First-principles data

We ran r2SCAN meta-GGA on Al4Ba in No. 139 and found that its net spin moment is 0.00 μ_B/atom. We ran r²SCAN+rVV10 on La2IrAs2 in P63/mmc (remark: the magnetic order is undecided) and found that its maximum atomic magnetic moment μ_max is 0.13 μ_B, its magnetic polarization J is 0.02 T, its modulus of the electron spin polarization P(EF) is 25 % and its ferromagnetic stabilization energy relative to the lowest competing magnetic order is 4 meV per magnetic atom.